Q: What does HISS+SOC give for the (110) surface of ThCl4 (I41/a) (9.1 Å film)?
A: The theoretical E$_{g}$ (direct) is 6.299 eV.